First-principles data

| crystal | system | method | remark | result |
|---|---|---|---|---|
| bare Pt(111) | one impact of a neutral 4 eV Xe atom, incident at 45° from the normal, on a line that passes 0.92 Å from Pt at the top and 1.05 Å from Pt at the top, slab at 0 K, depths below the host's highest atom, negative above it | r2SCAN molecular dynamics | one trajectory, not a mean | kinetic energy of the projectile (at 1.3 fs) 4.05 eV; kinetic energy of the projectile (at 27.2 fs) 4.08 eV; kinetic energy of the projectile (at 53.7 fs) 4.11 eV; kinetic energy of the projectile (at 80.2 fs) 4.05 eV; kinetic energy of the projectile (at 107.2 fs) 3.72 eV; kinetic energy of the projectile (at 136.1 fs) 2.66 eV |
| bare W(100) surface | one impact of a neutral 8 eV He atom, normal incidence, impact parameters 1.36 Å to top-layer W and 1.23 Å to W at depth 1.5 Å, slab at 0 K, depth measured from the topmost host atom, positive inward | r2SCAN molecular dynamics | one trajectory, not a mean | kinetic energy of the projectile (at 25.4 fs) 1.04 eV; kinetic energy of the projectile (at 31 fs) 1.07 eV; kinetic energy of the projectile (at 38.9 fs) 5.13 eV; kinetic energy of the projectile (at 46.7 fs) 6.51 eV; kinetic energy of the projectile (at 50.3 fs) 6.74 eV; kinetic energy of the projectile (at 57.5 fs) 6.85 eV |